## WSi2 (tungsten silicide) (#139), interstitial P atom, lowest-energy configuration, first shell of P: 4 Si + 3 W, host Si no longer on lattice sites, P chemical potential from P2 gas
PBEsol on rescaled r2SCAN geometries results
remark: not checked against measurements
solution energy without ZPE correction: 5.22 eV
energy of dissolution (r2SCAN ZPVE included): 5.28 eV

## H-terminated Ge(111) (one H per surface Ge atom), etch step (*Ge)SiH2F → *GeH + SiHF(g) (SiHF leaving), 1.25 nm² surface cell
HSE06-D3(BJ)//r2SCAN+rVV10 results
remark: r2SCAN+rVV10 missed its lab check on barriers; the products lie above the transition state; the saddle covers only part of the step
reaction barrier height: 2.05 eV
overall activation energy (maximum energy rise from any state to any later state, desorption included): 2.70 eV

## the aqueous cleavage of the Ge-Ge bond of Ge(GeH3)(OH)F-GeH3 (a cluster model of germanium) by HF2⁻, 3 further explicit waters, etchant at 1 mol/L, associative path
ωB97M-V/SMD//B3LYP-D4 results
remark: this method missed its lab check; no saddle was found, so a constrained structure stands in for it
Gibbs energy change from the separated reactants to transition state 2 (Ge–Ge bond scission) at 25 °C: 121.0 kJ mol⁻¹

## diamond cubic elemental silicon, defect pair of an Au substitutional and an interstitial Na atom, charge -1, spin 1/2, about C1 symmetry, nucleus: Na with 9 Si at 2.52 to 2.78 Å and 1 Au at 2.57 Å, part of the defect, 2.77 Å from the atom with the most spin
HSE06 hybrid DFT results
e²qQ/h for ²³Na: -3.29 MHz
ηQ: 0.26
net spin within the atom's Voronoi cell: 0.014 electrons
p-orbital spin population in the atom's PAW sphere: 0.001 electrons